DFT results

orthorhombic RhTaSi (Pnma), r2SCAN structure, axes b < a < c
functional: PBEsol
resistivity–mean free path product for transport along a, constant-λ approximation: 59.3 ×10⁻¹⁶ Ω m²
(ρ₀λ)_b, constant mean free path: 39.4 ×10⁻¹⁶ Ω m²
ρλ along the c axis at constant λ: 54.6 ×10⁻¹⁶ Ω m²
constant-mean-free-path ρλ (harmonic mean over the three principal axes): 49.6 ×10⁻¹⁶ Ω m²

hexagonal Al3Pd2La (P6/mmm), r2SCAN structure
functional: PBEsol
resistivity–mean free path product for transport along a, constant-λ approximation: 10.7 ×10⁻¹⁶ Ω m²
ρλ along the c axis at constant λ: 14.9 ×10⁻¹⁶ Ω m²
constant-mean-free-path ρλ (harmonic mean over the three principal axes): 11.8 ×10⁻¹⁶ Ω m²

tetragonal Cu6Ca2P5 (I4/mmm), r2SCAN structure
functional: HSE06
resistivity–mean free path product for transport along a, constant-λ approximation: 29.0 ×10⁻¹⁶ Ω m²
ρλ along the c axis at constant λ: 58.6 ×10⁻¹⁶ Ω m²
constant-mean-free-path ρλ (harmonic mean over the three principal axes): 34.8 ×10⁻¹⁶ Ω m²

cubic PbCdLi2 (F-43m), r2SCAN structure
functional: r2SCAN
remark: the lattice has imaginary phonons at 295 K in one or more functionals
ρ₀λ product (constant mean free path approximation): 51.9 ×10⁻¹⁶ Ω m²

LiRhAl2 (Fm-3m), r2SCAN structure
functional: PBEsol
ρ₀λ product (constant mean free path approximation): 8.36 ×10⁻¹⁶ Ω m²

cubic Rh6Ti2B (Fm-3m), r2SCAN structure
functional: r2SCAN
ρ₀λ product (constant mean free path approximation): 10.9 ×10⁻¹⁶ Ω m²

hexagonal InTi2C (P6_3/mmc)
functional: PBEsol
remark: not checked against measurements
resistivity–mean free path product for transport along a, constant-λ approximation: 14.4 ×10⁻¹⁶ Ω m²
ρλ along the c axis at constant λ: 73.1 ×10⁻¹⁶ Ω m²
directionally averaged resistivity–mean free path product, constant-λ approximation: 19.7 ×10⁻¹⁶ Ω m²

cubic CsTe2O6 (Fd-3m), r2SCAN structure
functional: r2SCAN
remark: its Fermi surface is small, so slight doping could change this greatly
ρ₀λ product (constant mean free path approximation): 156 ×10⁻¹⁶ Ω m²